Simulation summary

Calculations on Ca2ZrSnO6 in Pmm2 with rigid-ion Morse (force field) yield a GH of 75.23 GPa, a Hill-averaged Young's modulus of 193.3 GPa, a Poisson's ratio from the Hill-averaged bulk and shear moduli of 0.285, a longitudinal sound speed in the polycrystalline material of 7.296 km/s, a transverse acoustic velocity vT in polycrystalline form of 4.002 km/s and a Debye temperature (elastic) of 555.8 K.

Calculations on PtPdSi2 in Pmn2_1 with BLYP yield a D(E) averaged from about 0.2 eV below to about 0.2 eV above EF of 0.272 states/eV per atom.

Calculations on GeSiO4 in P321 (under 6 GPa) with SCAN yield an electron effective mass m* of 0.53 m0.

With DFT-PBEsol, we obtain for Ti2PbC MAX phase (+0.75% equibiaxial strain in (0001)) a D(E) averaged from about 0.2 eV below to about 0.2 eV above EF of 0.537 states/eV per atom, a ΔE vs. the undeformed cell of 1.295 meV/atom and a mean in-plane stress (negative in compression) of 2.410 GPa.

Calculations on In2O in Pn-3m with DFT-PBEsol yield a cell volume per atom of 21.0 Å^3/atom.

With DFT (LDA), we obtain for InGa2Sb3 in Imm2 (remark: doubtful) a Debye temperature (elastic) of 230.6 K.

With DFT-PBE, we obtain for Mo3Cr3Si2 in R32 a cell volume per atom of 13.3 Å^3/atom.

With DFT-PBEsol, we obtain for PtNi3Ge2Si2 in Pm a lattice parameter a of 5.313 Å, a cell length b of 3.456 Å, a unit-cell parameter c of 5.782 Å, a crystal density of 8.956 g/cm3, an avg. NN distance rNN of 2.322 Å and a ∠(a, c) of the conventional cell of 90.17 deg.

Calculations on InGa3S4 in P3m1 with DFT (LDA) yield an electron effective mass m* of 0.16 m0.

Calculations on HfAg in P4/nmm with DFT-r2SCAN yield a D(E) averaged from about 0.2 eV below to about 0.2 eV above EF of 0.519 states/eV per atom and a Fermi velocity averaged over the Fermi surface of 4.841 10⁵ m/s.

With PET-MAD-S 1.6 (machine-learned potential), we obtain for Ge3Si3N8 in Pm (+0.8% equibiaxial strain in (010)) a cell volume per atom of 11.5 Å^3/atom.

Calculations on GaAl3Sb2As2 in Pm (+2% uniaxial deformation along [010], cell otherwise fixed) with PET-OMat-S (machine-learned potential) yield a frequency of the lowest Γ-point optical mode (negative values denote imaginary frequencies) of 53.91 cm^-1.